Computed values

According to r2SCAN, GaAs (F-43m) with Hg on 1.56% of the Ga sites (3.4×10²⁰ cm⁻³) (periodic array of neutral dopants, at the undoped r2SCAN lattice, no spin-orbit coupling) (remark: not checked against measurements) has an energy shift upon doping of the lowest component of the split valence band maximum of -0.355 eV, a spectral weight in the lowest-energy level arising from valence band edge splitting of 14 %, an Ev(doped) − Ev(undoped) for the second-lowest sublevel of the split edge of 0.104 eV and a spectral weight of the second-lowest sublevel of the split valence band edge of 85 %.
According to TASK on r²SCAN geometries, niobium-doped c-SrTiO₃ (Pm-3m) (Nb on 12.5% of Ti sites, 2.1×10²¹ Nb atoms per cm³) (neutral dopants in a periodic supercell, undoped r2SCAN lattice parameters, without SOC) (remark: not checked against measurements; forms that distort the whole host were lower) has an energy shift upon doping of the lowest component of the split valence band maximum of -0.322 eV, a spectral weight in the lowest-energy level arising from valence band edge splitting of 30 %, an Ev(doped) − Ev(undoped) for the second-lowest sublevel of the split edge of -0.117 eV and a spectral weight of the second-lowest sublevel of the split valence band edge of 70 %.
At the LAK on r²SCAN geometries level, the F-43m phase of InP with Hg-for-In substitution at 6.25% of the In positions (doping level 1.2×10²¹ cm⁻³) (regular array of uncharged dopant atoms, r2SCAN+rVV10-optimized cell of the undoped host, spin-orbit effects omitted) (remark: not checked against measurements) shows an energy shift upon doping of the lowest component of the split valence band maximum of -0.655 eV, a spectral weight in the lowest-energy level arising from valence band edge splitting of 8 %, an Ev(doped) − Ev(undoped) for the second-lowest sublevel of the split edge of 0.202 eV and a spectral weight of the second-lowest sublevel of the split valence band edge of 91 %.
According to LAK on r²SCAN geometries, MgZnO₂ (Pmc21) with 6.25% of the Mg sites occupied by Ta (1.3×10²¹ cm⁻³) (ordered alloy, periodic array of neutral dopants, at the undoped r2SCAN lattice, site symmetry 1, no spin-orbit coupling) (remark: not checked against measurements; another form is close in energy, and other methods may prefer it) has an energy shift upon doping of the lowest component of the split valence band maximum of -0.197 eV, a spectral weight in the lowest-energy level arising from valence band edge splitting of 18 %, an Ev(doped) − Ev(undoped) for the second-lowest sublevel of the split edge of 0.022 eV and a spectral weight of the second-lowest sublevel of the split valence band edge of 56 %.